According to rev-vdW-DF2, an ordered monolayer of the alkene C6H12 (Si-H* + R-CH=CH2 → Si-CH2CH2R*, R = butyl) on Si(111) with a full monolayer of atomic H in atop positions (packing density 3.13 molecules/nm², 2 per supercell) has a tail gauche bond count of 0 per cell, an avg. no. of bonds to substrate of 1 per molecule and an average distance from the adsorbate's C to the surface Si atoms it is bonded to of 1.92 Å.
At the rev-vdW-DF2 level, an ordered monolayer of the carboxylic acid C12H24O2 (R-COOH → RCOO* + ½ H2, R = undecyl) on bare Ru(0001) substrate (packing density 4.54 molecules/nm², 2 per supercell) shows a tail gauche bond count of 0 per cell, an avg. no. of bonds to substrate of 2 per molecule and an average distance from the adsorbate's O to the surface Ru atoms it is bonded to of 2.09 Å.